Simulation summary

monoclinic Rb4La4Ta6ReSbO28 (space group Cm, no. 8)
functional: r2SCANh
cell volume per atom: 15 Å3/atom

monoclinic Fe13O20 (space group P2_1/c, no. 14)
functional: r2SCAN+U
bulk modulus K: 206 GPa

orthorhombic Ba3TaF11 (space group Fmmm, no. 69)
functional: a learned potential, on a structure that the potential relaxed and DFT didn't
MLIP-relaxed volume (no DFT relaxation): 16.07 Å3/atom
MLFF formation energy E_form of the MLFF-optimised structure without DFT re-optimisation: -3.923 eV atom⁻¹
machine-learned force field energy above the hull of competing phases (MLFF-optimised geometry, not optimised by DFT): 19 meV/atom

monoclinic ZnAl2SiN4 (space group Cm, no. 8), (0 1 0) face
functional: r²SCAN
surface energy γ: 2.4 J/m2

orthorhombic ordered Hf0.5Zr0.5O2 (space group P2_12_12_1, no. 19)
functional: r²SCAN
shear modulus G: 101 GPa
Young's modulus (Y): 262 GPa

trigonal KSi18C18H12Br (space group P312, no. 149)
functional: derived from HSE06, and from the study of self-trapping (r2SCAN+rVV10, with the carrier's self-interaction removed), with any spin-orbit correction
computed band gap (including any spin-orbit correction) minus the self-trapped hole level depth: 3.96 eV

La3AsTe3 (space group Pnma)
functional: r2SCAN+rVV10
net magnetic moment μ: 0.0 μB per atom

hexagonal NaNi2SnTe2 (space group P6_3/mmc, no. 194)
functional: r²SCAN
ΔH_f: -0.5 eV atom⁻¹

triclinic MnU4N8 (space group P-1, no. 2)
functional: r²SCAN
net magnetic moment μ: 0.5 μB per atom

triclinic PbGe51 (space group P1, no. 1), (0 1 -1) face
functional: r²SCAN
surface energy γ: 1.0 J/m2

δ-Pd2Al3 (space group P-3m1, no. 164), (01-11) face
functional: r²SCAN
surface energy γ: 1.4 J/m2

monoclinic Cs2Cd3OS3 (space group C2, no. 5)
functional: r2SCANh
computed band gap E_g: 2.8 eV